At the HSE06-D3(BJ)//r²SCAN+rVV10 level, the reaction O-H* + MgCp2 → O-Mg(C5H5)* + CpH (first ligand exchange) on hydroxylated monoclinic HfO₂(1̄11), with 2.3 terminal OH and 2.3 bridging OH per nm² (1.31 nm² cell) (remark: not checked against measurements; other bonds change too) shows a reaction energy after byproduct desorption, relative to the separated reactants of -1.43 eV, a ΔE_rxn from separated reactants to products still adsorbed on the surface of -2.18 eV and an energy cost of releasing the product molecule from the surface into the gas phase of 0.75 eV.
According to r²SCAN+rVV10, the ligand transfer F* + AlCl3 → Cl* + AlFCl2, which hands Cl to a top Si atom (originally bonded to 3 O and 1 F) on a-SiO₂ surface, F surface density 4.1 nm⁻² (1.45 nm² cell) (remark: not checked against measurements; one patch of a glass that a learned potential made; the surface is metastable, as it has a lower form) has a binding energy of the reactant on the surface before reaction (negative if bound) of -0.89 eV, a reaction energy ΔE = E(separated products) − E(separated reactants) of 0.34 eV, a reaction energy to the adsorbed products, referenced to the separated reactants, excluding desorption of -0.64 eV and a reaction energy of the product desorption step of 0.99 eV.